DFT results

- reaction Mo((CH3)3CN)2Cl2* → Mo((CH3)3CN)Cl2* + (CH3)3CN* on Mo(110) precovered with 3.4 C2H5 per nm², A = 1.75 nm²: harmonic transition-state theory on RPBE//rev-vdW-DF2 (remark: may be too fast, as any rise to the separated fragments isn't counted) log10 of the reaction probability per collision from the gas (300 °C, if the layer doesn't block it) -20.1
- surface reaction HCOOH(ads) → CHOH(ads) + O(ads) on Ir(111) precovered with 1.9 ethylcyclopentadienyl groups per nm², A = 1.61 nm²: harmonic transition-state theory on r²SCAN+rVV10//rev-vdW-DF2 (remark: the same calculation in rev-vdW-DF2 missed its lab check on clean surfaces' barriers; any barrier to entering the layer is left out) log10 of the reaction probability per collision from the gas (300 °C, if the layer doesn't block it) -4.6